Computed values

## (1 0 0) Be2SrN2 surface (I4/mcm, No. 140), 5.6-Å-thick slab
HSE06 results
theoretical energy gap: 2.29 eV

## Mg2Cd4S3Se3 (P2/m), Cl substituting for Se (next to 2 Cd and 4 Mg), 1 in 6
r2SCAN results
cell parameter a: 6.778 angstrom
lattice parameter b: 3.900 angstrom
c-axis lattice parameter: 9.535 angstrom
doped-site bond distance d_avg, averaged over the 6 nearest neighbours: 2.838 angstrom
ΔV_atom/V_atom: 0.541 %

## WSi5C6 (Pmm2), neutral C vacancy (site 2 of 4), 48-atom cell, from the pure elements
r2SCAN+SOC results
remark: doubtful: it includes the strain energy of another functional's geometry
E_form: 4.16 eV

## WNb2TaS8 (Pmm2, No. 25)
rVV10 results
average DOS within approximately ±0.4 eV of the Fermi level: 0.570 states/eV per atom